TaCo in P-6m2 by EAM (force field) => volume 14 Å³/atom
TiMo in Cmmm by DFT-PBE => volume 16 Å³/atom